Simulation summary

formula & case & theory & remark & E − E$_{polar}$ at -2 V/nm [meV per 5-atom cell] & E − E$_{polar}$ at -1 V/nm [meV per 5-atom cell] & E − E$_{polar}$ at -0.4 V/nm [meV per 5-atom cell] & E − E$_{polar}$ at 0 V/nm [meV per 5-atom cell] & E − E$_{polar}$ at 0.4 V/nm [meV per 5-atom cell] & E − E$_{polar}$ at 1 V/nm [meV per 5-atom cell] \\
\hline
an α-In2Se3-type monolayer of In2Se3 at the transition state of uniform reversal with its dipole opposite to the polar form's & the polar form is taken with its fourfold metal below and sixfold above, in an applied vertical field D/ε0, positive upward, atoms held fixed & r2SCAN+rVV10 & not checked against measurements & 72.66 & 54.35 & 43.41 & 36.13 & 28.87 & 18.02 \\